With r²SCAN+rVV10, we obtain for an I atom (bonded to 3 Ir of the surface) of reacted HI (split into I (on Ir) and H (on Ir)) on clean Ir(111) (surface coverage 0.98 nm⁻²) (remark: other products may be lower) a shortest bond length I-Ir (to the surface) of 2.68 Å, a longest bond length I-Ir (to the surface) of 2.71 Å and a height above the adsorbate-free surface's top heavy atom of 2.2 Å.

Calculations on substitutional gold (AuSi) in elemental silicon (Si) (-1 charge state, excluding phonon scattering by free carriers) with r²SCAN + T-matrix and Boltzmann transport (remark: this method missed its lab check on dopants that give free carriers; rough, as it's largely extrapolated to long waves; rough, as its electronic state depends on the k-points; sensitive to a small gap between the defect's levels) yield a lattice thermal conductivity at 300 K (1e21 defects/cm³) of 11.5 W/(m K).

With RPBE//rev-vdW-DF2, we obtain for CH2CHCC* → CHCHCC* + H* on the Al-terminated Al3Ta(110) surface (remark: not checked against measurements) a reaction energy (each species adsorbed separately) of 0.55 eV.

Calculations on the reaction [C2H5O]* + Hf(NMe2)4 → NMe2* + [C2H5O]Hf(NMe2)3 (Hf(NMe2)4 = tetrakis(dimethylamido)hafnium) at a full inhibitor layer of ethanol (bound by EtOH + OH* → C2H5O* + H2O; 4.7 per nm²) on amorphous Ta2O5 surface with an OH density of 4.7 nm⁻² (surface cell area 1.27 nm²) with rev-vdW-DF2//r²SCAN+rVV10 (remark: not checked against measurements; in the adsorbed product the ligand only bridges to the surface; one patch of a glass that a learned potential made; the slab has a lower form) yield a reaction energy (from the separated reactants to the adsorbed products) of -0.99 eV.

Calculations on a free-standing (001) slab, 0.85 nm thick, of titanium disilicide (TiSi2) (Fddd) ([1-10] transport at 300 K, thickness of 4 atomic layers, lattice parameters ordered a < b < c) with RPBE on rescaled r²SCAN geometries (remark: not checked against measurements) yield a ballistic conductance per width of 7.26 G₀/nm, a ballistic conductance per cross-sectional area of 0.653 ×10¹⁵ S/m², a ratio to the bulk's ballistic conductance per area of 1.07 and a ratio to the bulk's conductivity (at the same constant relaxation time) of 0.625.

With r²SCAN+rVV10//rev-vdW-DF2, we obtain for the dissociation step *CH2NH2 → *CH2 + *NH2 on the (111) facet of NiSi terminated by both Ni and Si (remark: the same calculation in rev-vdW-DF2 missed its lab check) an activation barrier from the adsorbed reactant of 1.14 eV.

With r²SCAN+rVV10, we obtain for Cd-doped, O-deficient tetragonal Hf0.5Zr0.5O2 (P42/nmc) with Cd on 6.25% of cation sites and compensating vacancies on 3.12% of O sites (no applied stress, one SQS realization with cell contents Hf15Zr15Cd2O62) (remark: this method missed its lab check; the tetragonal cell is distorted, and is tetragonal only on average) an energy relative to the polar Pca21 phase of -6.6 meV per formula unit.

With rev-vdW-DF2, we obtain for *CH3CH2OH → *CH2CH2OH + *H on Mo(110) predosed with bromine to 5.3 atoms nm⁻² (supercell area of 1.12 nm²) (remark: not checked against measurements; the layer rearranges into a higher form than its reference, and a lower one may exist) a reaction energy (each species adsorbed separately) of -0.02 eV.

Calculations on Al/Sc-terminated Al3Sc(111): Al(Me-amd)I2* -> AlI2* + Me-amd* (Me-amd: N,N'-dimethylacetamidinate) with RPBE//rev-vdW-DF2 (remark: DFT didn't follow the whole path) yield an energy of the transition state relative to the gas-phase reactant of 0.82 eV.

Calculations on pyridine adsorbed on fluorinated monoclinic ZrO2(-111), with 18.0 F per nm² (not dissociated, surface concentration 0.75E14 cm-2) with ωB97M-V//r²SCAN+rVV10 (remark: not checked against measurements; the surface is metastable, as it has a lower form; a bond of the surface opens) yield an adsorption energy (negative if bound) of -1.43 eV.

With r²SCAN on r²SCAN+rVV10 geometries, we obtain for a free-standing (-111) film of 6 cation layers cut from monoclinic (P21/c) HfO2 (bare, doped with 1 Ca for Hf and 1 O vacancy per 44 Å² cell, dopants in the second cation layer) (remark: not checked against measurements) a solution energy (taking up rock-salt CaO and giving off monoclinic HfO2) of 1.247 eV per Ca and a change on doping in the vacuum-level step (face near the dopants minus far face) of -0.41 eV.

Calculations on the reaction SiMe3(NMe2) → SiMe3* + NMe2* (SiMe3(NMe2) = (dimethylamino)trimethylsilane) on bare tetragonal W2N(001), of the β-Mo2N type (surface cell area 1.46 nm²) with r²SCAN+rVV10 (remark: this method missed its lab check on barriers; a lower path may exist; a structure isn't fully relaxed; the slab has a lower form) yield an activation barrier (from the adsorbed state) of 0.85 eV and a transition-state energy (relative to the separated reactants) of -0.91 eV.